DFT-PBEsol predicts that a 2D sheet of ZrSnSe4 (uniaxial strain εxx = +0.5%, x ∥ shortest lattice vector) has an in-plane transverse strain of -0.236 %.